{"formula": "Co3Zn2", "sg": "R-3m", "xc": "r2SCAN meta-GGA", "L* value": 83, "CIELAB a*": -1, "yellowness (b*)": 5, "C*_ab": 5}